Calculated properties

When ML GeS (structure type: SnS) (at +2% strain along the zigzag axis with the other axis held, in a form with the cell's two metals shifted opposite ways, on the polar form's lattice) is calculated with DFT (r2SCAN) (remark: not checked against measurements), the ΔE vs. the polar structure is 238.53 meV per 4-atom cell.